Computed values

Ga<sub>2</sub>CuInO<sub>4</sub> [P-6m2], Al dopant on a Ga site (Al<sub>Ga</sub>), 1 in every 8 substituted / MACE-MPA-0 (machine-learned potential) / energy of substitution -2.72 eV
SiGe [Imm2], Sn dopant on a Ge site (Sn<sub>Ge</sub>), 1 in every 16 substituted / r2SCAN+rVV10 (remark: doubtful: it includes the strain energy of another functional's geometry) / energy of substitution 0.38 eV
8H-ZnS, Br dopant on a S site (Br<sub>S</sub>) (site 4 of 4), 1 in every 24 substituted / DFT-PBE (remark: doubtful: it includes the strain energy of another functional's geometry) / energy of substitution 2.03 eV
GaIn<sub>3</sub>P<sub>2</sub>As<sub>2</sub> [R3m], Si dopant on an As site (Si<sub>As</sub>) (next to 3 Ga and 1 In), 1 in every 8 substituted / DFT-r2SCAN / energy of substitution 1.71 eV
ZrSiC2 [P63mc], La substituting for Zr, 1 in 8 / DFT-PBE (remark: doubtful: it includes the strain energy of another functional's geometry) / energy of substitution 2.85 eV
1T-HfSe2 [P-3m1], Bi substituting for Se, 1 in 18 / r2SCAN+D3(BJ) / energy of substitution 3.18 eV
AlGaP<sub>2</sub> [R3m], Te dopant on a P site (Te<sub>P</sub>) (next to 1 Al and 3 Ga), 1 in every 14 substituted / PET-OMat-S (machine-learned potential) / energy of substitution 0.76 eV
Ta<sub>2</sub>ScYO<sub>8</sub> [P2], Hf dopant on a Sc site (Hf<sub>Sc</sub>), 1 in every 4 substituted / r2SCAN+rVV10 (remark: doubtful: it includes the strain energy of another functional's geometry) / energy of substitution 1.80 eV
AlZr<sub>2</sub>C MAX phase [P6<sub>3</sub>/mmc], B dopant on a C site (B<sub>C</sub>), 1 in every 8 substituted / DFT-PBEsol / energy of substitution 1.36 eV
BeZnO2 [I-42d], Al substituting for Zn, 1 in 8 / DFT-PBEsol / energy of substitution -1.27 eV
Li<sub>2</sub>Si [R-3m], Ge dopant on a Si site (Ge<sub>Si</sub>), 1 in every 8 substituted / SevenNet-l3i5 (machine-learned potential) / energy of substitution -0.22 eV
HfSiC2 [Cm], Nb substituting for Hf (site 1 of 2), under -1.5% of biaxial strain in the (11-20) plane (on the ordered crystal's own axes), 1 in 8 / MACE-MPA-0 (machine-learned potential) / energy of substitution 0.21 eV
1T-PtSe2 [P-3m1], P substituting for Se, 1 in 18 / PET-OMAD-S (machine-learned potential) (remark: doubtful: it includes the strain energy of another functional's geometry) / energy of substitution 0.24 eV
AlTi<sub>2</sub>C MAX phase [P6<sub>3</sub>/mmc], Si dopant on an Al site (Si<sub>Al</sub>), 1 in every 8 substituted / DFT-PBEsol (remark: doubtful: it includes the strain energy of another functional's geometry) / energy of substitution -0.55 eV
NbTa<sub>2</sub>N<sub>3</sub> [P-6], W dopant on a Nb site (W<sub>Nb</sub>), 1 in every 6 substituted / DFT-PBE / energy of substitution 2.50 eV
ZnCuBaAs<sub>2</sub> [I-4m2], Sr dopant on a Ba site (Sr<sub>Ba</sub>), 1 in every 5 substituted / PET-OMat-S (machine-learned potential) / energy of substitution 0.18 eV
InGaAsSb [P3m1], Si substituting for As, 1 in 9 / DFT-PBE (remark: doubtful: it includes the strain energy of another functional's geometry) / energy of substitution 0.72 eV
graphite (C) [P6<sub>3</sub>/mmc], B on a lattice site (B<sub>C</sub>) (site 1 of 2), 1 in every 36 substituted / rev-vdW-DF2 / energy of substitution 1.08 eV
Cu<sub>4</sub>ScY<sub>3</sub> [Im-3m], Sr dopant on a Sc site (Sr<sub>Sc</sub>), 1 in every 4 substituted / RPBE (remark: doubtful: it includes the strain energy of another functional's geometry) / energy of substitution 0.57 eV
Ga<sub>7</sub>As<sub>4</sub>Sb<sub>3</sub> [R3], N dopant on an As site (N<sub>As</sub>) (site 2 of 2), 1 in every 8 substituted / r2SCAN+rVV10 / energy of substitution 1.13 eV
ZnMg<sub>5</sub>O<sub>6</sub> [Cmmm], Sb dopant on a Mg site (Sb<sub>Mg</sub>) (site 2 of 3), 1 in every 10 substituted / DFT-PBEsol / energy of substitution 7.58 eV
Al<sub>8</sub>Zr<sub>2</sub>CaSr [R3m], Ti dopant on a Zr site (Ti<sub>Zr</sub>) (next to 12 Al, 1 Ca and 3 Zr), 1 in every 8 substituted / DFT-PBEsol / energy of substitution 0.84 eV
Mg3ZnO4 [C2/m], Au substituting for Zn, 1 in 4 / MACE-MPA-0 (machine-learned potential) / energy of substitution 4.56 eV
AlIn<sub>2</sub>ScO<sub>6</sub> [R3], Pb dopant on a Sc site (Pb<sub>Sc</sub>), 1 in every 4 substituted / SevenNet-l3i5 (machine-learned potential) / energy of substitution 7.22 eV
Ru [Fm-3m], V substituting for Ru, 1 in 27 / SevenNet-l3i5 (machine-learned potential) / energy of substitution -0.83 eV
CuKH<sub>3</sub> [I4/mcm], Ba dopant on a K site (Ba<sub>K</sub>), 1 in every 8 substituted / DFT-PBE (remark: doubtful: it includes the strain energy of another functional's geometry) / energy of substitution -1.51 eV
La2NP [R-3m], C substituting for N, under +1% of biaxial strain in the (0001) plane ({111} on the underlying cubic axes), 1 in 7 / DFT-r2SCAN / energy of substitution 3.36 eV
PdPtTi<sub>2</sub>Si<sub>2</sub> [Pmn2<sub>1</sub>], Ga dopant on a Si site (Ga<sub>Si</sub>) (next to 1 Pd, 3 Pt and 5 Ti), 1 in every 8 substituted / DFT-PBE / energy of substitution 0.90 eV
NbIr<sub>2</sub>TiO<sub>8</sub> [Cmmm], N dopant on an O site (N<sub>O</sub>) (next to 2 Ir and 1 Ti), 1 in every 16 substituted / DFT-PBE / energy of substitution 2.55 eV
Nb<sub>2</sub>Ta<sub>2</sub>HfC<sub>5</sub> [Cm], B dopant on a C site (B<sub>C</sub>) (next to 3 Nb and 3 Ta), 1 in every 15 substituted / revPBE (remark: doubtful: it includes the strain energy of another functional's geometry) / energy of substitution -0.02 eV
chalcopyrite AlCuTe<sub>2</sub>, Si dopant on an Al site (Si<sub>Al</sub>), 1 in every 8 substituted / AM05 (remark: doubtful: it includes the strain energy of another functional's geometry) / energy of substitution 1.77 eV
Cd<sub>2</sub>SbTaAs<sub>4</sub> [Pmm2], S dopant on an As site (S<sub>As</sub>) (next to 2 Cd and 2 Sb), 1 in every 16 substituted / DFT-PBEsol / energy of substitution -0.65 eV